* a single Mg adatom at an A step (with a square microfacet) of Pd(111): r2SCAN+rVV10 (remark: this method missed its lab check on barriers; the slab's magnetism may be an artefact) hopping barrier on the upper terrace 0.079 eV, hopping barrier along the step's foot 0.308 eV, barrier for descending the step by a hop, from its upper edge 0.553 eV, Ehrlich-Schwoebel barrier by a hop (descent saddle less terrace saddle) 0.598 eV, barrier for descending the step by exchange, from its upper edge 0.468 eV, Ehrlich-Schwoebel barrier by exchange (descent saddle less terrace saddle) 0.513 eV
* a single Fe adatom at a B step (with a triangular microfacet) of Ru(0001): DFT (PBEsol) (remark: the same calculation in r2SCAN+rVV10 missed its lab check on barriers) hopping barrier on the upper terrace 0.304 eV, hopping barrier along the step's foot 0.528 eV, barrier for descending the step by a hop, from its upper edge 0.708 eV, Ehrlich-Schwoebel barrier by a hop (descent saddle less terrace saddle) 0.555 eV, barrier for descending the step by exchange, from its upper edge 0.821 eV, Ehrlich-Schwoebel barrier by exchange (descent saddle less terrace saddle) 0.668 eV
* lone Ta adatom on stepped Ir(111) at the B step (triangular microfacet): DFT (PBEsol) (remark: the same calculation in r2SCAN+rVV10 missed its lab check on barriers) hopping barrier on the upper terrace 0.558 eV, hopping barrier along the step's foot 0.867 eV, barrier for descending the step by a hop, from its upper edge 1.009 eV, Ehrlich-Schwoebel barrier by a hop (descent saddle less terrace saddle) 0.531 eV, barrier for descending the step by exchange, from its upper edge 0.480 eV, Ehrlich-Schwoebel barrier by exchange (descent saddle less terrace saddle) 0.002 eV
* single Pd atom adsorbed at a close-packed step of Ag(100): RPBE (remark: the same calculation in r2SCAN+rVV10 missed its lab check on barriers) hopping barrier on the upper terrace 0.693 eV, hopping barrier along the step's foot 0.375 eV, barrier for descending the step by a hop, from its upper edge 0.889 eV, Ehrlich-Schwoebel barrier by a hop (descent saddle less terrace saddle) 0.172 eV, barrier for descending the step by exchange, from its upper edge 0.371 eV, Ehrlich-Schwoebel barrier by exchange (descent saddle less terrace saddle) -0.346 eV
* single Mn adatom at an A step (with a square microfacet) of Cu(111): RPBE (remark: the same calculation in r2SCAN+rVV10 missed its lab check on barriers) hopping barrier on the upper terrace 0.030 eV, hopping barrier along the step's foot 0.240 eV, barrier for descending the step by a hop, from its upper edge 0.478 eV, Ehrlich-Schwoebel barrier by a hop (descent saddle less terrace saddle) 0.459 eV, barrier for descending the step by exchange, from its upper edge 0.309 eV, Ehrlich-Schwoebel barrier by exchange (descent saddle less terrace saddle) 0.290 eV
* single Nb adatom at an A step (with a square microfacet) of Os(0001): r2SCAN+rVV10 (remark: this method missed its lab check on barriers) hopping barrier on the upper terrace 0.555 eV, hopping barrier along the step's foot 1.111 eV, barrier for descending the step by a hop, from its upper edge 1.034 eV, Ehrlich-Schwoebel barrier by a hop (descent saddle less terrace saddle) 0.698 eV, barrier for descending the step by exchange, from its upper edge 0.915 eV, Ehrlich-Schwoebel barrier by exchange (descent saddle less terrace saddle) 0.579 eV